Within one-shot HSE06 on r2SCAN+rVV10 orbitals and geometries, an isolated slab with 6 metal-atom layers built from bulk ferroelectric Pca21 Hf₀.₅Zr₀.₅O₂ in the (010) orientation (polarization along the c axis, alternating Hf/Zr layers, coverage of 1 H₂O per 27 Å² on each surface) (remark: not checked against measurements; sensitive to the arrangement of H; the k-mesh can miss a band edge) is found to have an electron affinity (from the bulk band edge, mean of both faces) of 1.83 eV.
an unsupported 5-cation-layer ZrO₂ (101) slab cleaved from the tetragonal P42/nmc phase (hkl in the 3.6 × 3.6 × 5.2 Å cell setting, 5 H₂O/45 Å² adsorbed on each face) was studied in one-shot HSE06 on r2SCAN+rVV10 orbitals and geometries (remark: not checked against measurements; some molecules are loosely bound and turn easily; sensitive to the arrangement of H; the k-mesh can miss a band edge), where its electron affinity (from the bulk band edge, face with the higher vacuum level) equals 1.51 eV and its electron affinity (from the bulk band edge, face with the lower vacuum level) equals 0.30 eV.
Within one-shot HSE06 on r2SCAN+rVV10 orbitals and geometries, an isolated slab with 5 metal-atom layers built from bulk ferroelectric Pca21 HfO₂ in the (111) orientation (polar axis: c, cell area: 45 Å², adsorbed H₂O: 2 per face, H⁺ moved from positive to negative face: 1) (remark: not checked against measurements; sensitive to the arrangement of H; the k-mesh can miss a band edge) is found to have an electron affinity (from the bulk band edge, polarization's positive face) of 0.70 eV and an electron affinity (from the bulk band edge, polarization's negative face) of 1.03 eV.